Simulation summary

Q: What does DFT (r2SCAN) give for trigonal BaGeO6Te [P312]?
A: The crystal density is 5.44 g/cc, the signed distance to the hull of all other phases (positive above) is -55 meV atom⁻¹ and the cohesive energy per atom is 4.76 eV atom⁻¹.

Q: What does DFT (r2SCAN) give for monoclinic CuLiS4SiSr [Pc]?
A: The crystal density is 3.11 g/cc, the signed distance to the hull of all other phases (positive above) is 36 meV atom⁻¹ and the cohesive energy per atom is 4.24 eV atom⁻¹.

Q: What does DFT (r2SCAN) give for Rb3TlZn6O8 [P21]?
A: The crystal density is 5.81 g/cc and the signed distance to the hull of all other phases (positive above) is 28 meV atom⁻¹.

Task: estimate the r2SCAN+rVV10 result for tetragonal GaRbSnTe4 [P4/nbm].
Answer: crystal density 4.76 g/cc, signed distance to the hull of all other phases (positive above) 14 meV atom⁻¹ and cohesive energy per atom 3.03 eV atom⁻¹

Q: What does r2SCAN+rVV10 give for Pb4MgSe5 [C2/m]?
A: The crystal density is 7.60 g/cc, the signed distance to the hull of all other phases (positive above) is 29 meV atom⁻¹ and the cohesive energy per atom is 3.57 eV atom⁻¹.

Q: What does DFT (r2SCAN) give for CsTi6Ge6Te6 [Fmmm]?
A: The crystal density is 5.29 g/cc, the signed distance to the hull of all other phases (positive above) is 16 meV atom⁻¹, the cohesive energy per atom is 4.15 eV atom⁻¹ and the Fermi-level density of states is 0.34 per eV per atom.

Task: estimate the DFT (r2SCAN) result for cubic Al16Sb15Si [I-43m].
Answer: crystal density 4.09 g/cc, signed distance to the hull of all other phases (positive above) 27 meV atom⁻¹, cohesive energy per atom 3.36 eV atom⁻¹ and Fermi-level density of states 0.18 per eV per atom

Task: estimate the DFT (r2SCAN) result for tetragonal CdMgS2 [P-4m2].
Answer: crystal density 3.48 g/cc, signed distance to the hull of all other phases (positive above) 17 meV atom⁻¹ and cohesive energy per atom 3.40 eV atom⁻¹

Task: estimate the r2SCAN+rVV10 result for PbSnW2O8 [C2].
Answer: crystal density 7.75 g/cc and cohesive energy per atom 5.89 eV atom⁻¹

Q: What does r2SCAN+rVV10 give for tetragonal AlGaSb2 [P-4m2]?
A: The crystal density is 4.90 g/cc, the signed distance to the hull of all other phases (positive above) is 4 meV atom⁻¹ and the cohesive energy per atom is 3.31 eV atom⁻¹.

Task: estimate the DFT (r2SCAN) result for monoclinic AuCsP [C2/m].
Answer: crystal density 6.49 g/cc, signed distance to the hull of all other phases (positive above) 53 meV atom⁻¹ and cohesive energy per atom 3.05 eV atom⁻¹

Task: estimate the DFT (r2SCAN) result for rhombohedral B3GdO6 [R-3c].
Answer: crystal density 3.68 g/cc, signed distance to the hull of all other phases (positive above) 132 meV atom⁻¹ and cohesive energy per atom 6.78 eV atom⁻¹

Q: What does DFT (r2SCAN) give for tetragonal B4C2Ni4ScZr [P4mm]?
A: The crystal density is 6.03 g/cc, the signed distance to the hull of all other phases (positive above) is 51 meV atom⁻¹, the cohesive energy per atom is 6.21 eV atom⁻¹ and the Fermi-level density of states is 0.47 per eV per atom.

Q: What does DFT (r2SCAN) give for tetragonal FeGa2Zn [P4_2/mnm]?
A: The crystal density is 6.90 g/cc, the signed distance to the hull of all other phases (positive above) is 43 meV atom⁻¹, the cohesive energy per atom is 2.99 eV atom⁻¹ and the Fermi-level density of states is 0.08 per eV per atom.

Task: estimate the r2SCAN+rVV10 result for Be2ClF7 [Cc].
Answer: crystal density 2.35 g/cc, signed distance to the hull of all other phases (positive above) 28 meV atom⁻¹ and cohesive energy per atom 3.91 eV atom⁻¹

Task: estimate the DFT (r2SCAN) result for Zr2Nb2In [P4/mmm].
Answer: crystal density 7.74 g/cc, signed distance to the hull of all other phases (positive above) 56 meV atom⁻¹, cohesive energy per atom 5.47 eV atom⁻¹ and Fermi-level density of states 1.03 per eV per atom

Q: What does r2SCAN+rVV10 give for rhombohedral ClErO [R-3m]?
A: The crystal density is 6.55 g/cc and the signed distance to the hull of all other phases (positive above) is -113 meV atom⁻¹.

Task: estimate the DFT (r2SCAN) result for rhombohedral CdK6Pb6Tl6 [R-3].
Answer: crystal density 6.78 g/cc and cohesive energy per atom 2.10 eV atom⁻¹

Q: What does DFT (r2SCAN) give for triclinic Al3Ga3O8 [P-1]?
A: The crystal density is 4.13 g/cc, the signed distance to the hull of all other phases (positive above) is 38 meV atom⁻¹ and the cohesive energy per atom is 5.61 eV atom⁻¹.

Q: What does DFT (r2SCAN) give for TiPd5Hg2 [Immm]?
A: The crystal density is 12.60 g/cc, the signed distance to the hull of all other phases (positive above) is 129 meV atom⁻¹, the cohesive energy per atom is 3.58 eV atom⁻¹ and the Fermi-level density of states is 0.31 per eV per atom.

Task: estimate the DFT (r2SCAN) result for tetragonal ErGa6 [P4/nbm].
Answer: crystal density 7.46 g/cc, signed distance to the hull of all other phases (positive above) -6 meV atom⁻¹ and Fermi-level density of states 0.14 per eV per atom

Task: estimate the DFT (r2SCAN) result for orthorhombic Al2MgO10Ti3 [Amm2].
Answer: crystal density 3.68 g/cc, signed distance to the hull of all other phases (positive above) 21 meV atom⁻¹ and cohesive energy per atom 6.48 eV atom⁻¹

Task: estimate the DFT (r2SCAN) result for tetragonal Bi2BrClDy2O8Pr2 [P4mm].
Answer: crystal density 7.41 g/cc and signed distance to the hull of all other phases (positive above) 42 meV atom⁻¹

Task: estimate the DFT (r2SCAN) result for SrNi3As3 [Pm-3].
Answer: crystal density 6.18 g/cc, cohesive energy per atom 4.01 eV atom⁻¹ and Fermi-level density of states 0.782 per eV per atom